Relaxed structures from a DFT study of Se on C's site at the intrinsic stacking fault on (111) in C (Fd-3m)

They can include metastable forms, forms that only their symmetry keeps from distorting, and reference structures, such as a clean host or a free molecule. Many lattices were held, and may come from another functional. Learned potentials proposed many of the starting structures, and made any amorphous part.

A periodic cell with the fault and a point defect at one site (263 C and 1 Se atoms), relaxed in r2SCAN:
264
Lattice="7.5537 -4.3611 0 0 8.7223 0 0 0 22.6721" pbc="T T T"
C 3.78 -2.179 1.507
C 6.298 -2.179 1.506
C 0.005 0.002 1.505
C 2.522 0.002 1.507
C 5.039 0.002 1.506
C 1.262 2.183 1.507
C 3.781 2.183 1.507
C 6.299 2.183 1.506
C 0.003 4.363 1.507
C 2.521 4.363 1.506
C 5.04 4.364 1.506
C 1.262 6.543 1.507
C 5.04 -2.905 2.02
C 1.263 -0.725 2.019
C 3.781 -0.726 2.019
C 6.298 -0.724 2.019
C 0.004 1.456 2.019
C 2.522 1.456 2.02
C 5.041 1.456 2.018
C 1.262 3.637 2.019
C 3.782 3.637 2.018
C 6.301 3.638 2.017
C 0.004 5.817 2.02
C 2.522 5.816 2.019
C 5.041 -2.905 3.56
C 1.264 -0.725 3.558
C 3.783 -0.726 3.558
C 6.298 -0.724 3.557
C 0.004 1.457 3.558
C 2.524 1.457 3.559
C 5.044 1.457 3.556
C 1.263 3.638 3.558
C 3.784 3.639 3.556
C 6.304 3.639 3.554
C 0.006 5.818 3.56
C 2.523 5.816 3.557
C 6.301 -3.631 4.073
C 2.523 -1.455 4.068
C 5.042 -1.451 4.074
C 1.263 0.729 4.07
C 3.786 0.729 4.068
C 6.301 0.73 4.072
C 0.002 2.912 4.068
C 2.524 2.914 4.068
C 5.049 2.915 4.062
C 1.264 5.091 4.074
C 3.783 5.092 4.072
C 0.007 7.272 4.073
C 6.302 -3.63 5.616
C 2.524 -1.457 5.604
C 5.043 -1.452 5.616
C 1.262 0.728 5.609
C 3.791 0.73 5.603
C 6.303 0.73 5.614
C 0 2.914 5.604
C 2.528 2.918 5.603
C 5.055 2.918 5.594
C 1.264 5.092 5.616
C 3.784 5.093 5.614
C 0.008 7.272 5.616
C 3.782 -2.177 6.128
C 6.301 -2.178 6.131
C 0.004 0.002 6.132
C 2.526 -0.011 6.105
C 5.046 0.001 6.128
C 1.254 2.192 6.105
C 3.81 2.199 6.091
C 6.305 2.184 6.125
C 0.006 4.363 6.128
C 2.525 4.369 6.128
C 5.045 4.368 6.125
C 1.265 6.546 6.132
C 2.528 -0.01 7.633
C 1.256 2.194 7.633
C 3.819 2.204 7.613
C 3.782 -2.176 7.673
C 6.303 -2.181 7.679
C 0 0 7.68
C 5.05 -0.001 7.673
C 6.305 2.181 7.67
C 0.007 4.362 7.673
C 2.525 4.373 7.673
C 5.042 4.369 7.67
C 1.263 6.548 7.679
C 2.567 1.482 7.97
C 5.036 -2.902 8.191
C 1.251 -0.719 8.204
C 3.79 -0.724 8.189
C 6.307 -0.732 8.196
C 0.003 1.442 8.204
C 5.057 1.452 8.181
C 1.269 3.644 8.188
C 6.29 3.631 8.195
C 3.786 3.654 8.181
C 0.005 5.811 8.192
C 2.52 5.827 8.196
C 3.81 -0.756 9.747
C 6.305 -0.742 9.744
C 5.099 1.443 9.74
C 7.544 1.423 9.737
C 6.268 3.619 9.74
C 1.251 3.677 9.747
C 3.8 3.694 9.74
C 2.51 5.831 9.744
C 5.005 5.821 9.737
C 7.464 -2.945 9.769
Se 2.456 1.418 9.767
C 1.182 7.936 9.769
C 5.049 -1.478 10.261
C 2.505 -1.444 10.276
C 3.981 0.646 10.317
C 6.33 0.705 10.258
C 7.514 2.843 10.263
C 0.002 2.891 10.276
C 5.034 2.906 10.264
C 2.55 3.124 10.318
C 1.245 5.111 10.261
C 3.776 5.129 10.258
C 6.219 5.085 10.263
C 0.756 0.436 10.485
C 5.035 -1.462 11.834
C 7.552 -1.464 11.838
C 1.079 0.623 11.83
C 6.306 0.713 11.834
C 5.032 2.905 11.834
C 7.533 2.868 11.838
C 1.251 5.091 11.834
C 3.771 5.105 11.834
C 6.25 5.089 11.837
C 2.508 7.272 11.838
C 3.822 0.717 11.858
C 2.532 2.951 11.858
C 2.554 1.474 12.329
C 7.503 -2.914 12.384
C 3.777 -0.733 12.364
C 6.292 -0.734 12.354
C 5.056 1.449 12.365
C 7.544 1.433 12.363
C 1.254 3.637 12.364
C 6.282 3.627 12.353
C 3.783 3.654 12.365
C 2.511 5.816 12.354
C 5.013 5.816 12.363
C 1.228 7.955 12.384
C 7.536 -2.908 13.927
C 3.773 -0.731 13.921
C 6.289 -0.73 13.92
C 7.548 1.444 13.923
C 2.519 1.454 13.895
C 5.039 1.452 13.922
C 1.253 3.632 13.922
C 3.777 3.638 13.922
C 6.289 3.631 13.919
C 2.512 5.812 13.92
C 5.025 5.814 13.923
C 1.25 7.98 13.927
C 5.031 -1.456 14.439
C 7.547 -1.456 14.44
C 1.252 0.723 14.425
C 3.774 0.726 14.431
C 6.292 0.722 14.441
C 2.516 2.905 14.431
C 5.034 2.906 14.438
C 7.546 2.9 14.442
C 1.254 5.085 14.439
C 3.771 5.088 14.44
C 6.285 5.085 14.442
C 2.513 7.264 14.44
C 5.033 -1.455 15.975
C 7.55 -1.455 15.975
C 1.257 0.725 15.967
C 3.773 0.726 15.97
C 6.292 0.724 15.976
C 2.515 2.904 15.97
C 5.033 2.905 15.975
C 7.548 2.904 15.976
C 1.256 5.086 15.976
C 3.773 5.087 15.976
C 6.289 5.085 15.976
C 2.516 7.266 15.976
C 6.292 -2.182 16.488
C 2.515 -0.001 16.484
C 5.032 -0.002 16.487
C 7.551 -0.002 16.489
C 1.257 2.178 16.484
C 3.774 2.179 16.485
C 6.291 2.178 16.489
C 2.515 4.359 16.487
C 5.032 4.359 16.489
C 7.551 4.359 16.485
C 1.256 6.54 16.488
C 3.774 6.54 16.489
C 6.293 -2.182 18.026
C 2.516 -0.001 18.024
C 5.034 -0.001 18.025
C 7.552 -0.001 18.026
C 1.258 2.179 18.024
C 3.775 2.179 18.025
C 6.293 2.179 18.026
C 2.516 4.359 18.025
C 5.034 4.36 18.026
C 7.553 4.36 18.024
C 1.258 6.54 18.026
C 3.776 6.541 18.026
C 7.553 -2.908 18.537
C 3.775 -0.728 18.538
C 6.293 -0.728 18.538
C 2.517 1.453 18.537
C 5.034 1.453 18.538
C 7.553 1.453 18.539
C 1.258 3.633 18.538
C 3.776 3.633 18.538
C 6.294 3.633 18.538
C 2.517 5.814 18.538
C 5.035 5.814 18.539
C 1.258 7.995 18.537
C 5.036 -2.908 20.077
C 1.259 -0.727 20.076
C 3.777 -0.727 20.076
C 6.295 -0.727 20.077
C 0 1.453 20.076
C 2.518 1.453 20.076
C 5.036 1.453 20.077
C 1.259 3.634 20.076
C 3.777 3.634 20.077
C 6.295 3.634 20.076
C 0 5.815 20.077
C 2.518 5.814 20.077
C 6.295 -3.634 20.589
C 2.518 -1.454 20.589
C 5.036 -1.454 20.589
C 1.26 0.727 20.588
C 3.777 0.727 20.589
C 6.295 0.727 20.589
C 0.001 2.907 20.589
C 2.518 2.907 20.589
C 5.036 2.907 20.589
C 1.259 5.088 20.589
C 3.777 5.088 20.589
C 0.001 7.269 20.589
C 6.297 -3.633 22.127
C 2.52 -1.453 22.127
C 5.037 -1.453 22.127
C 1.261 0.728 22.127
C 3.778 0.728 22.127
C 6.296 0.728 22.127
C 0.002 2.908 22.127
C 2.52 2.908 22.127
C 5.038 2.908 22.127
C 1.261 5.089 22.127
C 3.779 5.089 22.127
C 0.002 7.269 22.127
C 3.779 -2.18 22.64
C 6.297 -2.18 22.64
C 0.003 0.001 22.639
C 2.52 0.001 22.64
C 5.038 0.001 22.64
C 1.261 2.182 22.64
C 3.779 2.182 22.64
C 6.297 2.182 22.64
C 0.002 4.362 22.64
C 2.52 4.362 22.64
C 5.038 4.363 22.64
C 1.261 6.543 22.64

A periodic cell with the fault and a point defect at one site (263 C and 1 Se atoms), relaxed in r2SCAN:
264
Lattice="7.5537 -4.3611 0 0 8.7223 0 0 0 22.6721" pbc="T T T"
C 7.549 -4.357 1.504
C 3.772 -2.177 1.505
C 6.29 -2.176 1.504
C 2.513 0.004 1.506
C 5.031 0.005 1.504
C 7.549 0.005 1.504
C 1.254 2.185 1.505
C 3.773 2.185 1.506
C 6.291 2.185 1.505
C 2.514 4.366 1.504
C 5.032 4.366 1.505
C 1.255 6.546 1.505
C 5.031 -2.903 2.018
C 7.548 -2.903 2.017
C 1.254 -0.723 2.018
C 3.772 -0.723 2.018
C 6.288 -0.721 2.016
C 2.513 1.458 2.018
C 5.031 1.458 2.018
C 7.549 1.458 2.018
C 1.254 3.64 2.017
C 3.772 3.64 2.018
C 6.291 3.639 2.017
C 2.513 5.818 2.017
C 5.029 -2.902 3.559
C 7.545 -2.901 3.555
C 1.252 -0.723 3.556
C 3.771 -0.723 3.556
C 6.285 -0.72 3.553
C 2.511 1.459 3.558
C 5.031 1.459 3.557
C 7.547 1.459 3.559
C 1.25 3.641 3.554
C 3.772 3.641 3.556
C 6.29 3.64 3.556
C 2.512 5.819 3.556
C 6.287 -3.629 4.071
C 5.028 -1.448 4.071
C 7.539 -1.444 4.061
C 1.249 0.731 4.067
C 3.772 0.731 4.069
C 6.287 0.733 4.072
C 2.51 2.916 4.067
C 5.033 2.914 4.067
C 7.547 2.912 4.072
C 1.252 5.094 4.071
C 3.771 5.094 4.072
C 2.511 7.27 4.067
C 6.285 -3.629 5.613
C 5.027 -1.448 5.614
C 7.533 -1.441 5.593
C 1.243 0.732 5.602
C 3.773 0.73 5.607
C 6.286 0.734 5.614
C 2.507 2.92 5.602
C 5.034 2.916 5.603
C 7.546 2.912 5.615
C 1.25 5.095 5.613
C 3.77 5.095 5.615
C 2.51 7.267 5.603
C 3.77 -2.175 6.13
C 6.283 -2.175 6.124
C 2.509 -0.009 6.104
C 5.03 0.004 6.131
C 7.543 0.009 6.124
C 1.225 2.201 6.09
C 3.781 2.194 6.104
C 6.287 2.185 6.13
C 2.51 4.371 6.126
C 5.028 4.365 6.127
C 7.542 4.365 6.127
C 1.252 6.548 6.127
C 2.506 -0.008 7.632
C 1.216 2.206 7.612
C 3.779 2.195 7.632
C 3.771 -2.172 7.678
C 6.283 -2.178 7.669
C 5.035 0.001 7.678
C 7.546 0.01 7.669
C 6.285 2.182 7.678
C 2.51 4.375 7.672
C 5.027 4.364 7.671
C 7.538 4.362 7.672
C 1.253 6.548 7.671
C 2.468 1.483 7.97
C 7.531 -2.908 8.18
C 3.784 -0.718 8.202
C 6.298 -0.728 8.194
C 5.032 1.444 8.202
C 7.552 1.461 8.19
C 3.765 3.646 8.187
C 6.281 3.631 8.194
C 1.248 3.655 8.18
C 2.514 5.829 8.194
C 5.029 5.813 8.19
C 1.244 8 8.187
C 7.488 -2.916 9.738
C 6.32 -0.741 9.739
C 6.283 3.621 9.742
C 1.234 3.696 9.738
C 3.783 3.678 9.746
C 0.029 5.823 9.736
C 2.524 5.832 9.742
C 5.043 5.786 9.736
C 1.224 7.968 9.746
C 3.853 -0.786 9.767
Se 2.577 1.419 9.767
C 5.125 1.418 9.767
C 5.074 -1.517 10.262
C 2.529 -1.443 10.275
C 1.053 0.647 10.316
C 6.369 0.726 10.262
C 0 2.907 10.263
C 5.032 2.892 10.275
C 7.539 2.885 10.259
C 2.484 3.126 10.316
C 1.259 5.131 10.257
C 3.789 5.112 10.259
C 6.257 5.067 10.257
C 4.279 0.437 10.483
C 5.055 -1.492 11.836
C 2.526 -1.449 11.837
C 3.957 0.623 11.828
C 6.338 0.729 11.836
C 0.002 2.906 11.832
C 5.036 2.899 11.837
C 1.264 5.106 11.832
C 3.783 5.092 11.833
C 6.282 5.076 11.832
C 0 7.261 11.833
C 1.212 0.719 11.857
C 2.502 2.952 11.857
C 2.48 1.476 12.327
C 7.532 -2.911 12.363
C 3.807 -0.766 12.382
C 6.306 -0.733 12.351
C 5.086 1.449 12.382
C 3.781 3.638 12.362
C 6.296 3.629 12.353
C 1.251 3.656 12.363
C 0.021 5.818 12.362
C 2.524 5.817 12.353
C 5.044 5.796 12.361
C 1.257 7.991 12.362
C 7.549 -2.908 13.92
C 1.262 -0.729 13.92
C 3.785 -0.74 13.926
C 6.3 -0.729 13.917
C 2.516 1.456 13.893
C 5.052 1.455 13.926
C 1.258 3.64 13.92
C 3.781 3.634 13.92
C 6.299 3.632 13.918
C 0.01 5.816 13.922
C 2.523 5.813 13.918
C 5.04 5.807 13.922
C 2.523 -1.457 14.439
C 5.042 -1.459 14.44
C 1.261 0.728 14.429
C 3.782 0.725 14.423
C 6.304 0.726 14.44
C 0.001 2.908 14.437
C 2.519 2.906 14.429
C 5.042 2.907 14.438
C 1.264 5.09 14.439
C 3.781 5.086 14.437
C 6.296 5.085 14.439
C 0.004 7.268 14.437
C 6.297 -3.636 15.975
C 2.52 -1.455 15.974
C 5.041 -1.456 15.975
C 1.262 0.728 15.969
C 3.779 0.727 15.966
C 6.3 0.726 15.975
C 0.003 2.907 15.974
C 2.52 2.906 15.969
C 5.039 2.908 15.974
C 1.263 5.088 15.975
C 3.779 5.087 15.974
C 0.003 7.269 15.974
C 3.779 -2.181 16.487
C 6.298 -2.181 16.488
C 0.003 0.001 16.485
C 2.521 0.001 16.483
C 5.038 0 16.484
C 1.262 2.181 16.484
C 3.779 2.18 16.483
C 6.298 2.181 16.487
C 0.003 4.361 16.488
C 2.52 4.361 16.485
C 5.038 4.361 16.487
C 1.261 6.542 16.488
C 3.778 -2.18 18.024
C 6.296 -2.18 18.025
C 0.002 0.001 18.024
C 2.519 0.002 18.022
C 5.036 0.001 18.023
C 1.26 2.182 18.023
C 3.778 2.181 18.022
C 6.296 2.182 18.024
C 0.002 4.362 18.025
C 2.519 4.362 18.024
C 5.037 4.362 18.025
C 1.26 6.543 18.025
C 5.037 -2.906 18.537
C 1.26 -0.725 18.536
C 3.777 -0.725 18.536
C 6.295 -0.725 18.536
C 0.001 1.455 18.537
C 2.519 1.455 18.536
C 5.036 1.455 18.536
C 1.26 3.635 18.537
C 3.777 3.635 18.536
C 6.296 3.636 18.537
C 0.001 5.816 18.537
C 2.519 5.816 18.537
C 5.035 -2.905 20.075
C 1.259 -0.724 20.075
C 3.776 -0.724 20.074
C 6.294 -0.724 20.075
C 0 1.456 20.075
C 2.517 1.456 20.074
C 5.035 1.456 20.075
C 1.259 3.637 20.075
C 3.776 3.637 20.075
C 6.294 3.637 20.075
C -0.001 5.818 20.075
C 2.517 5.817 20.075
C 6.294 -3.631 20.587
C 2.517 -1.451 20.587
C 5.034 -1.451 20.587
C 7.553 -1.451 20.587
C 1.258 0.73 20.587
C 3.776 0.73 20.587
C 6.294 0.73 20.587
C 2.517 2.91 20.587
C 5.035 2.91 20.587
C 7.553 2.91 20.587
C 1.258 5.091 20.587
C 3.776 5.091 20.587
C 6.292 -3.631 22.126
C 2.515 -1.45 22.126
C 5.033 -1.45 22.125
C 7.551 -1.45 22.126
C 1.257 0.731 22.126
C 3.774 0.731 22.126
C 6.292 0.731 22.125
C 2.516 2.911 22.126
C 5.033 2.911 22.126
C 7.551 2.911 22.126
C 1.257 5.092 22.126
C 3.774 5.091 22.126
C 7.551 -4.357 22.638
C 3.774 -2.177 22.638
C 6.291 -2.177 22.638
C 2.515 0.004 22.639
C 5.032 0.004 22.638
C 7.551 0.004 22.638
C 1.256 2.184 22.639
C 3.774 2.184 22.639
C 6.292 2.184 22.638
C 2.515 4.365 22.638
C 5.033 4.365 22.638
C 1.256 6.545 22.639

A periodic cell with the fault and a point defect at one site (263 C and 1 Se atoms), relaxed in r2SCAN:
264
Lattice="7.5537 -4.3611 0 0 8.7223 0 0 0 22.6721" pbc="T T T"
C 6.294 -2.185 1.507
C 2.517 -0.005 1.507
C 5.035 -0.005 1.506
C 7.553 -0.005 1.507
C 1.258 2.176 1.507
C 3.776 2.176 1.507
C 6.295 2.176 1.507
C 2.517 4.355 1.505
C 5.036 4.356 1.507
C 1.258 6.536 1.506
C 3.776 6.536 1.506
C -0.001 8.717 1.506
C 7.552 -2.913 2.019
C 3.777 -0.733 2.018
C 6.293 -0.732 2.019
C 2.517 1.448 2.02
C 5.036 1.448 2.019
C 1.258 3.629 2.019
C 3.777 3.629 2.019
C 6.295 3.629 2.019
C -0.001 5.809 2.02
C 2.517 5.807 2.017
C 5.035 5.809 2.02
C 1.258 7.989 2.018
C 7.551 -2.914 3.558
C 3.777 -0.737 3.556
C 6.293 -0.733 3.558
C 2.517 1.446 3.559
C 5.037 1.447 3.558
C 7.553 1.446 3.56
C 1.257 3.628 3.558
C 3.777 3.628 3.558
C 6.295 3.628 3.557
C 2.517 5.803 3.555
C 5.035 5.807 3.56
C 1.258 7.985 3.556
C 5.036 -1.462 4.073
C 7.55 -1.459 4.069
C 1.256 0.717 4.068
C 3.778 0.717 4.068
C 6.295 0.719 4.074
C 2.517 2.902 4.071
C 5.038 2.902 4.068
C 7.552 2.899 4.073
C 1.258 5.079 4.073
C 3.776 5.079 4.073
C 6.293 5.081 4.074
C 2.517 7.252 4.063
C 5.036 -1.464 5.614
C 7.547 -1.459 5.605
C 1.254 0.712 5.604
C 3.78 0.712 5.604
C 6.295 0.718 5.616
C 2.517 2.903 5.609
C 5.041 2.902 5.604
C 7.552 2.897 5.614
C 1.257 5.078 5.616
C 3.777 5.078 5.616
C 6.293 5.08 5.616
C 2.517 7.245 5.595
C 6.295 -2.189 6.128
C 2.517 -0.039 6.091
C 5.039 -0.011 6.128
C 1.245 2.178 6.106
C 3.789 2.178 6.106
C 6.293 2.173 6.128
C 7.549 4.35 6.128
C 0 4.353 6.132
C 2.517 4.355 6.133
C 5.034 4.353 6.132
C 1.256 6.529 6.126
C 3.778 6.529 6.126
C 2.517 -0.049 7.615
C 1.245 2.176 7.634
C 3.79 2.176 7.634
C 6.296 -2.188 7.673
C 5.043 -0.013 7.673
C 6.292 2.173 7.673
C 7.546 4.348 7.673
C 0.003 4.353 7.679
C 2.517 4.36 7.68
C 5.031 4.353 7.679
C 1.254 6.531 7.671
C 3.78 6.531 7.671
C 2.517 1.397 7.972
C 7.549 -2.922 8.189
C 3.789 -0.746 8.181
C 6.304 -0.736 8.196
C 5.039 1.439 8.189
C 7.548 1.45 8.192
C 1.269 3.637 8.204
C 3.765 3.637 8.204
C 6.284 3.625 8.195
C 2.517 5.82 8.195
C 5.04 5.811 8.192
C 1.246 7.977 8.181
C 5.057 -2.885 9.737
C 7.512 -2.923 9.747
C 3.817 -0.778 9.74
C 6.312 -0.729 9.744
C 5.076 1.438 9.747
C 7.532 1.476 9.737
C 6.276 3.632 9.744
C 2.517 5.845 9.74
C 1.218 7.944 9.74
Se 2.517 1.523 9.77
C 1.245 3.73 9.768
C 3.79 3.73 9.768
C 2.517 -1.453 10.264
C 5.072 -1.475 10.259
C 1.086 0.589 10.318
C 3.949 0.589 10.318
C 6.322 0.726 10.261
C 0.014 2.912 10.277
C 5.02 2.912 10.277
C 7.516 2.886 10.259
C 6.267 5.087 10.261
C 1.222 5.154 10.263
C 3.812 5.154 10.263
C 2.517 3.488 10.484
C 6.288 -3.63 11.834
C 2.517 -1.451 11.834
C 5.053 -1.458 11.834
C 6.301 0.731 11.834
C 0.007 2.913 11.838
C 5.027 2.913 11.838
C 7.535 2.903 11.834
C 2.517 3.118 11.829
C 1.234 5.125 11.838
C 3.8 5.125 11.837
C 1.228 0.691 11.858
C 3.807 0.691 11.858
C 2.517 1.409 12.328
C 5.048 -2.89 12.363
C 7.548 -2.906 12.364
C 3.791 -0.744 12.365
C 6.299 -0.723 12.355
C 5.041 1.455 12.364
C 7.54 1.471 12.363
C 6.289 3.639 12.355
C 1.238 3.681 12.383
C 3.796 3.681 12.383
C 2.517 5.829 12.353
C 1.244 7.978 12.365
C 5.04 -2.899 13.923
C 7.552 -2.903 13.922
C 3.78 -0.73 13.922
C 6.294 -0.722 13.92
C 2.517 1.451 13.894
C 5.037 1.458 13.921
C 7.548 1.462 13.923
C 1.25 3.648 13.927
C 3.785 3.648 13.927
C 6.294 3.639 13.92
C 2.517 5.821 13.919
C 1.255 7.992 13.922
C 6.295 -3.63 14.439
C 2.517 -1.453 14.438
C 5.038 -1.45 14.441
C 7.552 -1.448 14.44
C 1.259 0.729 14.43
C 3.775 0.729 14.43
C 6.294 0.731 14.439
C 2.517 2.914 14.424
C 5.037 2.913 14.44
C 7.55 2.911 14.441
C 1.256 5.097 14.442
C 3.779 5.097 14.441
C 6.295 -3.632 15.976
C 2.517 -1.451 15.975
C 5.036 -1.451 15.977
C 7.552 -1.451 15.975
C 1.259 0.729 15.97
C 3.775 0.729 15.97
C 6.294 0.729 15.976
C 2.517 2.909 15.967
C 5.036 2.91 15.975
C 7.552 2.91 15.977
C 1.258 5.093 15.976
C 3.777 5.093 15.976
C 3.777 -2.177 16.489
C 6.294 -2.178 16.489
C 0 0.003 16.487
C 2.517 0.003 16.485
C 5.035 0.003 16.487
C 7.553 0.003 16.488
C 1.259 2.183 16.484
C 3.776 2.183 16.484
C 6.294 2.183 16.489
C 2.517 4.363 16.485
C 5.035 4.364 16.488
C 1.258 6.545 16.489
C 3.776 -2.179 18.026
C 6.294 -2.18 18.026
C 0 0.001 18.025
C 2.517 0.001 18.025
C 5.035 0.001 18.025
C 1.259 2.181 18.024
C 3.776 2.181 18.024
C 6.294 2.181 18.026
C -0.001 4.362 18.026
C 2.517 4.361 18.024
C 5.035 4.362 18.026
C 1.258 6.543 18.026
C 5.035 -2.907 18.539
C 1.259 -0.726 18.538
C 3.776 -0.726 18.538
C 6.294 -0.726 18.538
C 0 1.454 18.538
C 2.517 1.454 18.537
C 5.035 1.454 18.538
C 1.259 3.634 18.537
C 3.776 3.634 18.537
C 6.294 3.635 18.538
C -0.001 5.815 18.539
C 2.517 5.815 18.538
C 3.776 -0.728 20.077
C 6.294 -0.728 20.077
C 0 1.453 20.076
C 2.517 1.453 20.076
C 5.035 1.453 20.076
C 1.258 3.633 20.076
C 3.776 3.633 20.076
C 6.294 3.633 20.076
C -0.001 5.814 20.077
C 2.517 5.814 20.076
C 5.035 5.814 20.077
C 1.259 7.995 20.077
C 5.035 -1.455 20.589
C 1.259 0.726 20.589
C 3.776 0.725 20.589
C 6.294 0.726 20.589
C -0.001 2.906 20.589
C 2.517 2.906 20.589
C 5.035 2.906 20.589
C 1.258 5.086 20.589
C 3.776 5.086 20.589
C 6.294 5.087 20.589
C 0 7.267 20.589
C 2.517 7.267 20.589
C 5.035 -1.457 22.127
C 1.259 0.724 22.128
C 3.776 0.724 22.127
C 6.294 0.724 22.127
C -0.001 2.904 22.128
C 2.517 2.904 22.127
C 5.035 2.904 22.127
C 1.258 5.085 22.127
C 3.776 5.085 22.127
C 6.294 5.085 22.127
C 0 7.266 22.127
C 2.517 7.265 22.128
C 6.294 -2.184 22.64
C 2.517 -0.004 22.64
C 5.035 -0.003 22.64
C 1.258 2.177 22.64
C 3.776 2.177 22.64
C 6.294 2.177 22.64
C -0.001 4.358 22.64
C 2.517 4.357 22.639
C 5.035 4.358 22.64
C 1.258 6.538 22.64
C 3.776 6.538 22.64
C 0 8.719 22.64
